Calculated properties

When Zr at the Σ7 (321)[-111] symmetric tilt grain boundary in fcc Rh (most stable site, one solute atom per 0.81 nm²) is calculated with r²SCAN, the nearest Rh neighbor distance of the Zr solute is 2.66 Å, the net atomic charge of the Zr solute (Bader) is 1.76 e and the V_Voronoi of the Zr solute is 15.5 Å3.